Relaxed structures from a DFT study of the reaction Rh(EtCp)(chd)* + O* → Rh(cyclo[C(CHCH3)CHCHCHCH])(chd)* + OH* on Rh(111) precovered with 7.6 O per nm²

They can include metastable forms and reference structures, such as a clean host or a free molecule. Learned potentials proposed many of the starting structures, and made any amorphous part.

A slab (O12Rh100), relaxed in rev-vdW-DF2 with the first 50 atoms held:
112
Lattice="13.4753 0 0 -6.7377 11.67 0 0 0 27.5" pbc="T T F"
Rh 0 1.556 6
Rh 2.695 1.556 6
Rh 5.39 1.556 6
Rh 8.085 1.556 6
Rh 10.78 1.556 6
Rh -1.347 3.89 6
Rh 1.348 3.89 6
Rh 4.043 3.89 6
Rh 6.738 3.89 6
Rh 9.433 3.89 6
Rh -2.695 6.224 6
Rh 0 6.224 6
Rh 2.695 6.224 6
Rh 5.39 6.224 6
Rh 8.085 6.224 6
Rh -4.043 8.558 6
Rh -1.347 8.558 6
Rh 1.348 8.558 6
Rh 4.043 8.558 6
Rh 6.738 8.558 6
Rh -5.39 10.892 6
Rh -2.695 10.892 6
Rh 0 10.892 6
Rh 2.695 10.892 6
Rh 5.39 10.892 6
Rh 1.348 0.778 8.2
Rh 4.043 0.778 8.2
Rh 6.738 0.778 8.2
Rh 9.433 0.778 8.2
Rh 12.128 0.778 8.2
Rh 0 3.112 8.2
Rh 2.695 3.112 8.2
Rh 5.39 3.112 8.2
Rh 8.085 3.112 8.2
Rh 10.78 3.112 8.2
Rh -1.347 5.446 8.2
Rh 1.348 5.446 8.2
Rh 4.043 5.446 8.2
Rh 6.738 5.446 8.2
Rh 9.433 5.446 8.2
Rh -2.695 7.78 8.2
Rh 0 7.78 8.2
Rh 2.695 7.78 8.2
Rh 5.39 7.78 8.2
Rh 8.085 7.78 8.2
Rh -4.043 10.114 8.2
Rh -1.347 10.114 8.2
Rh 1.348 10.114 8.2
Rh 4.043 10.114 8.2
Rh 6.738 10.114 8.2
Rh 4.042 2.335 10.312
Rh 9.436 2.338 10.335
Rh -0.012 4.665 10.334
Rh 8.087 4.681 10.335
Rh 1.341 7.004 10.341
Rh -2.689 9.332 10.339
Rh 5.389 0.01 10.381
Rh 8.081 0.008 10.389
Rh 1.352 2.334 10.384
Rh 6.739 2.34 10.405
Rh 12.112 2.32 10.359
Rh -2.697 4.672 10.375
Rh 2.691 4.668 10.405
Rh 5.385 4.664 10.383
Rh -1.341 7.003 10.386
Rh 4.034 6.997 10.391
Rh 6.733 7.025 10.359
Rh 9.428 7.001 10.387
Rh -5.38 9.331 10.364
Rh 0.008 9.331 10.378
Rh 2.686 9.348 10.358
Rh 5.382 9.327 10.359
Rh -6.73 11.668 10.388
Rh -4.043 11.669 10.399
Rh 4.053 11.667 10.355
Rh 10.769 1.541 12.585
Rh -0.016 1.554 12.57
Rh 2.719 1.567 12.58
Rh 5.372 1.58 12.585
Rh -1.437 3.859 12.601
Rh 4.032 3.868 12.587
Rh 9.464 3.938 12.6
Rh -2.688 6.143 12.569
Rh -0.01 6.198 12.59
Rh 5.381 6.233 12.575
Rh 8.055 6.283 12.589
Rh 4.052 8.504 12.641
Rh 1.347 8.563 12.595
Rh 6.743 8.565 12.592
Rh 0.011 10.902 12.552
Rh 2.638 10.909 12.638
Rh 5.437 10.933 12.641
Rh 8.035 1.561 12.681
Rh 1.302 3.857 12.665
Rh 6.737 3.938 12.667
Rh 2.734 6.175 12.68
Rh -4.027 8.506 12.693
Rh -1.253 8.492 12.703
Rh -2.644 10.885 12.664
Rh -5.378 10.95 12.66
O 8.152 3.182 13.842
O 1.288 5.45 13.85
O -4.032 10.144 13.85
O 4.043 10.117 13.792
O 9.465 0.816 13.854
O 4.042 2.337 13.86
O -0.133 3.049 13.852
O 6.711 5.572 13.866
O -2.657 7.613 13.858
O 2.638 7.793 13.852
O -1.214 10.147 13.872
O 6.751 10.064 13.853
